At the HSE06 on r2SCAN geometries level, an O atom (neighbours Ga at 1.86 Å (which has 4 O), Zn at 1.96 Å (4 O), In at 2.15 Å (5 O), Zn at 2.29 Å (4 O); 2.83 Å from the defect) at an O vacancy (charge +2; the missing O was bonded to 1 In, 1 Ga and 2 Zn; nearest metals In at 2.2 Å, Zn at 2.6 Å, Zn at 2.8 Å, Ga at 2.9 Å and Zn at 3.0 Å) in amorphous InGaZnO_x (In/Ga/Zn molar ratio 5/1/6) (remark: such values missed their lab check; a learned potential made the glass; the structure isn't a minimum in HSE06) shows a ¹⁷O quadrupole coupling C_Q (eQV_zz/h) of 4.78 MHz and a quadrupolar asymmetry parameter ηQ of 0.74.